Within optB88-vdW, ordered BaSn₀.₅Ge₀.₅ (space group Amm2, No. 38) is found to have a density of states within about 0.2 eV of the Fermi level of 0.394 states/eV per atom and a mean Fermi velocity of 3.504 10⁵ m/s.
ordered Mg₀.₅Zn₀.₅Hf (space group P4mm, No. 99) was studied in HSEsol+SOC, where its density of states within about 0.2 eV of the Fermi level equals 0.443 states/eV per atom and its mean Fermi velocity equals 5.477 10⁵ m/s.
L12 TaIr₃ (space group Pm3̄m, No. 221) (at 4 GPa) was studied in rSCAN, where its density of states within about 0.2 eV of the Fermi level equals 0.312 states/eV per atom and its mean Fermi velocity equals 6.714 10⁵ m/s.
Within HSE06, Au (gold) is found to have a density of states within about 0.2 eV of the Fermi level of 0.234 states/eV per atom and a mean Fermi velocity of 16.38 10⁵ m/s.